Computed values

Sb2SeS2 (No. 12); r2SCAN and r2SCAN+rVV10; electronic part of the relative permittivity (εel) 10.6; lattice contribution to the static dielectric constant 32.3; refraction index 3.26; double refraction 1.197; reflectivity below the band gap 0.282; electronic polarizability 24.1 Å³ per formula unit